Simulation summary

TaSi2N4 (P63/mmc)
functional: r2SCAN
bulk modulus: 109 GPa

tetragonal Rb4W4O13 (P4/mmm)
functional: r2SCAN
bulk modulus: 131 GPa

tetragonal LuPaO4 (I41/amd)
functional: r2SCAN
bulk modulus: 217 GPa

tetragonal Ta2W4Mo3 (P4/nmm)
functional: PBEsol
bulk modulus: 286 GPa

rhombohedral Y12Hf15N28 (R3m)
functional: r2SCAN
bulk modulus: 221 GPa

PbS2 (P-3m1)
functional: r2SCAN+rVV10
bulk modulus: 34 GPa

orthorhombic Ca2Sc2O5 (Pnma)
functional: r2SCAN+rVV10
bulk modulus: 122 GPa

triclinic Sc7ZrNiCuGe6 (P-1)
functional: r2SCAN
bulk modulus: 101 GPa